Simulation summary

compound	symmetry	system	theory	mean density of states in a window of roughly ±0.2 eV centred on E$_F$ [states/eV per atom]	DOS spin polarization near E$_F$ [%]	highest spin moment of any atom [μB]
Ti$_3$Au$_5$	P4/mmm, no. 123	(110) face, slab thickness = 7.2 Å	GGA-PBEsol	0.951	12.06	0.686